Calculated properties

formula & symmetry & case & functional & remark & result \\
\hline
LiCaN & No. 29 & temperature: 300 & Boltzmann equation in PET-MAD, on a structure that the potential relaxed and DFT didn't & - & mean phonon thermal conductivity κph at 300 K from the Peierls-Boltzmann equation with a learned interatomic potential 2.65 W/mK; lattice thermal conductivity (LTC) along the highest-LTC direction, MLFF-based BTE, 300 K 3.08 W/mK; Boltzmann-transport lattice thermal conductivity κl along the poorest-conducting direction at 300 K from a machine-learned force field 2.17 W/mK; lattice thermal conductivity anisotropy ratio κ_max/κ_min at 300 K (BTE, machine-learned potential) 1.42; average lattice thermal conductivity without isotope scattering at 300 K from the Boltzmann transport equation with a machine-learned interatomic potential 2.66 W/mK; average phonon linewidth as a percentage of frequency at 300 K from a BTE calculation with a machine learning potential (MLP) 3.27 % \\
CsRb2InAs2 & Ibam & temperature: 300 & Boltzmann equation in PET-MAD, on a structure that the potential relaxed and DFT didn't & - & mean phonon thermal conductivity κph at 300 K from the Peierls-Boltzmann equation with a learned interatomic potential 0.36 W/mK; lattice thermal conductivity (LTC) along the highest-LTC direction, MLFF-based BTE, 300 K 0.50 W/mK; Boltzmann-transport lattice thermal conductivity κl along the poorest-conducting direction at 300 K from a machine-learned force field 0.26 W/mK; lattice thermal conductivity anisotropy ratio κ_max/κ_min at 300 K (BTE, machine-learned potential) 1.89; average lattice thermal conductivity without isotope scattering at 300 K from the Boltzmann transport equation with a machine-learned interatomic potential 0.36 W/mK; wave-like tunneling fraction of κL at 300 K from the Boltzmann transport equation with a machine learning potential 31.00 % \\
MgZnO₂ & No. 166 & temperature: 300 & Boltzmann equation in PET-MAD, on a structure that the potential relaxed and DFT didn't & - & mean phonon thermal conductivity κph at 300 K from the Peierls-Boltzmann equation with a learned interatomic potential 11.79 W/mK; lattice thermal conductivity (LTC) along the highest-LTC direction, MLFF-based BTE, 300 K 12.54 W/mK; Boltzmann-transport lattice thermal conductivity κl along the poorest-conducting direction at 300 K from a machine-learned force field 10.28 W/mK; lattice thermal conductivity anisotropy ratio κ_max/κ_min at 300 K (BTE, machine-learned potential) 1.22; average lattice thermal conductivity without isotope scattering at 300 K from the Boltzmann transport equation with a machine-learned interatomic potential 12.08 W/mK; average phonon linewidth as a percentage of frequency at 300 K from a BTE calculation with a machine learning potential (MLP) 2.85 % \\
Ge6Sb3As & R3m & temperature: 300 & Boltzmann equation in PET-MAD, on a structure that the potential relaxed and DFT didn't & without scattering by electrons; metallic, and in good metals electrons carry most of the heat; the lattice part leaves out scattering by electrons, so may be too high & mean phonon thermal conductivity κph at 300 K from the Peierls-Boltzmann equation with a learned interatomic potential 12.86 W/mK; average lattice thermal conductivity without isotope scattering at 300 K from the Boltzmann transport equation with a machine-learned interatomic potential 13.67 W/mK \\